First-principles data

At the r2SCAN+rVV10 with HSE06 band edges level, AgScSe₂(0001) [P3̄m1] grown on TeO₂(110) [P4₁2₁2], coincidence cell 2 shows a valence band discontinuity ΔEv (positive if higher in the film) of 2.25 eV and a conduction band discontinuity ΔEc (positive if higher in the film) of -0.520 eV.
At the r2SCAN+rVV10 with HSE06 band edges level, CaO(100) [Fm3̄m] grown on AlGa₃N₄(010) [Cm] [wurtzite (11-20)] shows a valence band discontinuity ΔEv (positive if higher in the film) of -0.532 eV and a conduction band discontinuity ΔEc (positive if higher in the film) of 1.05 eV.
At the r2SCAN+rVV10 with HSE06 band edges level, InAs(110) [F4̄3m] grown on BaAgSb(101̄0) [P6₃/mmc] shows a valence band discontinuity ΔEv (positive if higher in the film) of -1.09 eV and a conduction band discontinuity ΔEc (positive if higher in the film) of -1.15 eV.
According to r2SCAN, a-Ga₀.₉Hf₀.₁O₁.₁₃N₀.₂₈ on top of GaN (remark: a learned potential made the glass) has a density of the dielectric of 5.48 g/cc and an ion-clamped dielectric constant of the insulator of 3.84.
At the r2SCAN+rVV10 level, P-3m1 Pr2O2Se(01-11) on I-42d AgAlSe2(110), fit 2 shows a separation work of 0.738 J m⁻², a shortest interatomic distance across the interface of 1.76 angstrom and a dipole-induced potential shift at the interface of -0.841 eV.
At the HSE06 + spin-orbit coupling level, the ZnSe–ZnₓMg₁₋ₓS (x = 0.0625) heterointerface, coherently strained to (001)-oriented GaAs shows a conduction band discontinuity ΔEc (positive if higher in the second layer) of 0.507 eV, a valence band discontinuity ΔEv (positive if higher in the first layer) of 1.56 eV, a computed band gap of the first layer of 2.32 eV and a computed band gap of the second layer of 4.38 eV.
According to r2SCAN+rVV10, bilayer Ta2Se (remark: this method failed a lab check: work of separation) has an interfacial work of separation of 0.547 J m⁻².
At the r2SCAN+rVV10 level, the Ag(111) [Fm3̄m]/AgScSe₂(101̄2) [P3̄m1] interface, coincidence cell 3 (remark: this method failed a lab check: work of separation) shows a separation work of 1.10 J m⁻².
According to HSE06, GeSi7 (P-43m) has a computed minimum direct energy gap of 0.96 eV and a computed band gap with SOC of 0.93 eV.
At the r2SCAN+rVV10 level, Ibam Ba2ZnBi2(011) on Pmmm KAuO2(011) shows a separation work of 0.898 J m⁻², a shortest interatomic distance across the interface of 1.98 angstrom and a dipole-induced potential shift at the interface of 0.132 eV.
At the r2SCAN+rVV10 with HSE06 band edges level, a NiTe₂(0001) [P3̄m1]/SrGa₂Te₄(110) [Cccm] Schottky contact, coincidence cell 2 (remark: this method failed a lab check: a barrier's change between two metals on one substrate) shows an n-SBH of 0.158 eV and a p-SBH of 0.689 eV.
At the r2SCAN with hybrid band edges level, amorphous Ga0.8Y0.2O1.5 on GaN (remark: a learned potential made the glass) shows a valence-edge offset (hole barrier) of 1.03 eV.